Q: What does r2SCAN + dilute-defect thermodynamics give for tetragonal copper dialuminide (CuAl2) (I4/mcm, tetragonal) (0.2 at.% Cu-rich) (remark: this method missed its lab check on diffusion in compounds; a lower path may exist)?
A: The apparent c-axis diffusion activation energy at 300 °C, Cu antisite–vacancy complex mechanism, formation plus migration is 1.59 eV.